{"compound": "hexagonal Ga5Ba3", "space_group": "P63/mmc", "system": "strontium-on-barium substitution (18-fold site), 1 out of 12", "method": "DFT-HSE06", "ΔE_sub [eV]": 0.29}
{"compound": "CaPtGe", "space_group": "P213", "method": "SevenNet-l3i5 (machine-learned potential)", "E_form [eV per atom]": -0.87}
{"compound": "orthorhombic Zn2RhIr2Y3Mg", "space_group": "Amm2", "system": "neutral zinc-on-rhodium antisite defect, 36-atom simulation cell", "method": "DFT-r2SCAN", "electronic DOS in a window of about ±0.4 eV centered on the Fermi energy [states/eV per atom]": 0.518}
{"compound": "hexagonal titanium ditelluride", "space_group": "P63mc", "system": "2D slab, number of layers: 1", "method": "HSE06+D3(BJ)", "remark": "doubtful: it includes the strain energy of another functional's geometry", "E_form [eV per atom]": -0.61}